| crystal | symmetry | functional | result |
|---|---|---|---|
| Co6Sc12Te | No. 204 | r2SCAN meta-GGA | shear modulus 34.6 GPa; Young's modulus 90.3 GPa; Poisson ratio 0.31; density 4.65 g/cm³; hydrostatic bulk modulus 77.4 GPa; universal anisotropy index 0.15 |
| Fr2BiCuBr6 | Fm-3m | r²SCAN+rVV10 | electron density of states mass 0.75 m_e; effective density of conduction states at 300 K 1.6e+19 per cm³; distance to the next conduction band 2.12 eV; hole mass 0.49 m_e; hole density of states mass 1.4 m_e; effective density of valence states at 300 K 4.2e+19 per cm³ |
| TiMgCu2S4 | No. 121 | r2SCAN meta-GGA | mean Bader charge (Cu) 0.57 e; mean Bader charge (Mg) 1.68 e; mean Bader charge (Ti) 1.78 e; mean Bader charge (S) -1.15 e |
| ReCeRa2O6 | No. 225 | r²SCAN+U | electron density of states mass 7.6 m_e; effective density of conduction states at 300 K 5.3e+20 per cm³; distance to the next conduction band of its spin 0.06 eV; hole mass 0.95 m_e; hole density of states mass 1.9 m_e; effective density of valence states at 300 K 6.6e+19 per cm³ |
| NbHfB4 | No. 191 | r2SCAN meta-GGA | resistivity times mean free path along worst axis 10.5 ×10⁻¹⁶ Ω m² |
| BaCaPd2As2 | P-3m1 | r2SCAN meta-GGA | states at the Fermi level per eV per atom of its element (Ba 5d) 0.30; states at the Fermi level per eV per atom of its element (Ca 3d) 0.28; states at the Fermi level per eV per atom of its element (Pd 4d) 0.58; states at the Fermi level per eV per atom of its element (As 4s) 0.021; states at the Fermi level per eV per atom of its element (As 4p) 0.98 |
| SrCaCdBr6 | P-31c | r²SCAN+rVV10 | distance to the next valence band 0.00 eV |
| TaCuSe3 | No. 62 | r2SCAN meta-GGA | quadrupole coupling size (Ta) 873 MHz; highest NQR line (Ta) 187 MHz |